crystal & symmetry & case & experimental value & functional & remark & result \\
\hline
zinc-blende GaP & - & Cr at the Ga position ($\mathrm{Cr_{Ga}}$) & GaP (F-43m): defect level above the valence band 0.5 eV (for Cr, donor (0/+), substitutional on cation site), defect level above the valence band 1.13 eV (for Cr, acceptor, neutral to singly ionized (0/-), substitutional Ga site), defect level below the conduction band 1.2 eV (for Cr, acceptor, one of two levels) & r²SCAN with HSE06 band edges & less sure for a partly filled d or f shell; this method missed its lab check & ε(0/+1) − E$_{v}$ 0.48 eV; E$_{c}$ − ε(0/+1) 1.78 eV; ε(-1/0) − E$_{v}$ 1.21 eV; E$_{c}$ − ε(-1/0) 1.05 eV \\
Mo vacancy next to an selenium vacancy in free-standing monolayer 2H-MoSe$_{2}$ & - & - & - & dielectric-dependent range-separated hybrid r²SCAN & such values missed their lab check & ε(-2/-1) − E$_{v}$ 2.20 eV; E$_{c}$ − ε(-2/-1) 0.24 eV; (-1/-2) charge transition level relative to the vacuum level -3.79 eV \\
CH-for-S substitution in a free-standing octahedral (1T) HfS$_{2}$ monolayer & - & - & - & r²SCAN+rVV10+SOC & such values missed their lab check & ε(+1/+2) − E$_{v}$ -0.91 eV; E$_{c}$ − ε(+1/+2) 2.47 eV; (+2/+1) charge transition level relative to the vacuum level -7.55 eV; ε(-1/+1) − E$_{v}$ 0.36 eV; E$_{c}$ − ε(-1/+1) 1.20 eV; (+1/-1) charge transition level relative to the vacuum level -6.28 eV \\
an extra Pb atom in organosilicate glass (SiCOH) with two methyl groups to three Si & - & mean over cells' lowest sites & - & PBEsol on r²SCAN geometries & not checked against measurements; the glass is a bond-switching model & ε(+1/+2) − E$_{v}$ 1.94 eV; ε(0/+1) − E$_{v}$ 3.03 eV \\
alpha-quartz SiO$_{2}$ & P3$_{2}$21 & Sn-vacancy pair ($\mathrm{Sn_{Si}}$–$\mathrm{Vac_{O}}$), N↑ − N↓ equivalent to 0 μB at q = +2 and 1 μB at q = +1 & - & r2SCAN meta-GGA & it has rearranged away from the named sites; one charge is never the lowest (negative U); an unsure charge correction; this method missed its lab check & ε(+1/+2) − E$_{v}$ 1.13 eV; E$_{c}$ − ε(+1/+2) 5.47 eV \\
rock-salt MgO & - & P at the O position ($\mathrm{P_{O}}$), N↑ − N↓ equivalent to 2 μB at q = +1 and 1 μB at q = 0 & - & DD-r²SCAN & - & ε(0/+1) − E$_{v}$ 3.18 eV; E$_{c}$ − ε(0/+1) 5.45 eV \\
monoclinic HfO$_{2}$ & - & Sr-H pair ($\mathrm{Sr_{Hf}}$–$\mathrm{H_{i}}$), N↑ − N↓ equivalent to 0 μB at q = +1 and 1 μB at q = 0 & - & DD-r²SCAN & one charge is never the lowest (negative U) & ε(0/+1) − E$_{v}$ 1.28 eV; E$_{c}$ − ε(0/+1) 5.30 eV \\
O at an interstitial site in amorphous InGaZnO$_{4}$ formed by cooling at 270 K/ps & - & at a site where it rests at charge 0 as a peroxide ion, with O bonded to Ga at 1.90 Å, Ga at 2.04 Å, and O bonded to In at 2.31 Å, Zn at 2.31 Å, In at 2.63 Å & - & HSE06 hybrid DFT & a learned potential made the glass; not checked against measurements, and a related check on crystals missed; one site in one model & ε(-2/0) − E$_{v}$ 1.52 eV \\
ferroelectric LiNbO3 & R3c & In on Nb's site & - & DD-RSH-CAM & a charge may not be stable & ε(-2/-1) − E$_{v}$ 2.25 eV; E$_{c}$ − ε(-2/-1) 4.04 eV; ε(-3/-2) − E$_{v}$ 5.74 eV; E$_{c}$ − ε(-3/-2) 0.55 eV \\
bixbyite In$_{2}$O$_{3}$ & - & In vacancy defect ($\mathrm{Vac_{In}}$), 6-coordinate In site, mean In–O bond length 2.18 Å, spin-only moments 1 μB (charge -2) and 0 μB (charge -3), charge -2 in a higher-lying local minimum & - & HISS & one charge is never the lowest (negative U); this method missed its lab check & ε(-3/-2) − E$_{v}$ 2.27 eV; E$_{c}$ − ε(-3/-2) 1.28 eV \\
an adatom of Hf on free-standing monolayer 1T-PtSe2 & - & - & - & dielectric-dependent range-separated hybrid r²SCAN & the same atoms are lower as another defect; such values missed their lab check & ε(0/+1) − E$_{v}$ 0.53 eV; E$_{c}$ − ε(0/+1) 1.94 eV; (+1/0) charge transition level relative to the vacuum level -5.91 eV \\
diamond cubic Si & - & Zn-Cu pair ($\mathrm{Zn_{Si}}$–$\mathrm{Cu_{i}}$), most stable geometry for each charge state & - & HSE06 hybrid DFT & - & ε(-1/0) − E$_{v}$ 0.37 eV; dε(0/-1)/dP, referenced to the VBM -5 meV/GPa; rate of change with pressure of E$_{C}$ − E$_{T}$ for the (0/-1) level -13 meV/GPa \\
tetragonal ordered Ge$_{0.25}$Si$_{0.75}$ & P$\bar{4}$m2 & N at the Ge position ($\mathrm{N_{Ge}}$), alloy with ordered site occupancies & - & G0W0@r²SCAN + r²SCAN relaxation energies & a charge may not be stable; not converged with the cell's size; not checked against measurements & ε(-1/0) − E$_{v}$ 0.86 eV \\
β-Ga2O3 & C2/m & interstitial Ga, net spin 0 μB at charge +3 and 1 μB at charge +2 & - & DD-r²SCAN & one charge is never the lowest (negative U) & ε(+2/+3) − E$_{v}$ 4.38 eV; E$_{c}$ − ε(+2/+3) 1.16 eV \\
N on an outer site of S in free-standing monolayer TiS3 & - & - & - & r²SCAN+rVV10 & such values missed their lab check & ε(0/+1) − E$_{v}$ -0.51 eV; E$_{c}$ − ε(0/+1) 1.03 eV; (+1/0) charge transition level relative to the vacuum level -6.10 eV; ε(-1/0) − E$_{v}$ 0.32 eV; E$_{c}$ − ε(-1/0) 0.20 eV; (0/-1) charge transition level relative to the vacuum level -5.27 eV \\
Co_i in a-SiN:H ([H] = 20 at.%) & - & ensemble mean over amorphous models, lowest-energy site in each & - & DD-PBE0 on r²SCAN geometries & not checked against measurements; the glass is a bond-switching model; the guest binds to a flaw of the glass in some cells; this method may prefer other sites; charge or spin leaves the guest in some cells; an electronic state is unsure & ε(+2/+3) − E$_{v}$ 0.36 eV \\
wurtzite AlN & P6$_{3}$mc & Cr at the Al position ($\mathrm{Cr_{Al}}$), most stable geometry for each charge state & - & HSE06 hybrid DFT & not checked against measurements & ε(0/+1) − E$_{v}$ 2.49 eV; dε(+1/0)/dP, referenced to the VBM 13 meV/GPa; rate of change with pressure of E$_{C}$ − E$_{T}$ for the (+1/0) level 30 meV/GPa \\
4H-SiC & P63mc & Au on Si's site, on the hexagonal site of Si, net spin 3 μB at charge 0 and 2 μB at charge -1 & - & HSE06 hybrid DFT & - & ε(-1/0) − E$_{v}$ 1.54 eV; E$_{c}$ − ε(-1/0) 1.60 eV \\
Re on W's site beside O on Se's site in free-standing monolayer 2H-WSe2 & - & - & - & HSE06 hybrid DFT & a charge is only barely stable; such values missed their lab check & ε(-1/0) − E$_{v}$ 1.98 eV; E$_{c}$ − ε(-1/0) 0.10 eV; (0/-1) charge transition level relative to the vacuum level -3.50 eV \\
interstitial O in amorphous In-Ga-Zn oxide (In:Ga:Zn = 10:1:1) & - & at a site where it rests at charge 0 as a peroxide ion, with O bonded to Ga at 1.86 Å, In at 2.40 Å, and O bonded to Zn at 2.19 Å, In at 2.20 Å, In at 2.22 Å & - & HSE06 hybrid DFT & a learned potential made the glass; not checked against measurements, and a related check on crystals missed; one site in one model & ε(-2/0) − E$_{v}$ 1.31 eV \\
single Li atom adsorbed on a suspended 2H-MoTe$_{2}$ monolayer & - & - & - & HSE06 hybrid DFT & such values missed their lab check & ε(0/+1) − E$_{v}$ 0.95 eV; E$_{c}$ − ε(0/+1) 0.62 eV; (+1/0) charge transition level relative to the vacuum level -4.26 eV \\
zinc-blende GaSb & F-43m & Ge on Ga's site & - & HSE06 + a hydrogenic model with r²SCAN's band mass & an unsure finite-size correction; spin-orbit coupling matters here, and is left out; this method missed its lab check & ε(0/+1) − E$_{v}$ 0.88 eV; E$_{c}$ − ε(0/+1) 0.00 eV \\
InSb-I & - & interstitial Mg ($\mathrm{Mg_{i}}$) & - & HSE06 + a hydrogenic model with r²SCAN's band mass & an unsure finite-size correction; a lower state may be missing; spin-orbit coupling matters here, and is left out; this method missed its lab check & ε(+1/+2) − E$_{v}$ 0.36 eV; E$_{c}$ − ε(+1/+2) 0.00 eV; ε(0/+1) − E$_{v}$ 0.36 eV; E$_{c}$ − ε(0/+1) 0.00 eV \\
InSe (monolayer, free-standing), defect: V_In & - & - & - & r²SCAN+rVV10+SOC & such values missed their lab check & ε(-1/+1) − E$_{v}$ 0.56 eV; E$_{c}$ − ε(-1/+1) 1.49 eV; (+1/-1) charge transition level relative to the vacuum level -5.68 eV \\